First-principles data

1. bilayer of α-In2Se3 (fourfold side down) midway between AbBcA BcCaB and AbBcA CaAbC stacking, atomic planes listed from the bottom, A/B/C for anions and a/b/c for cations: DFT-LDA (remark: not checked against measurements; rough, as the gap is nearly or fully closed; a layer's own planes slip at some shifts, so it may keep its form only by symmetry) energy relative to AbBcA BcCaB stacking 30.72 meV per unit cell, vertical separation between the closest atomic planes of neighboring layers 2.994 Å, potential step (top vacuum minus bottom vacuum) -2054.6 mV